{"compound": "MgAlIn₂", "space_group": "F222", "method": "HSE06", "volume [Å3/atom]": 22.3}
{"compound": "LiHfRhPb", "space_group": "F4̄3m", "method": "HSE06", "remark": "doubtful", "average electron effective mass [m0]": 1.86}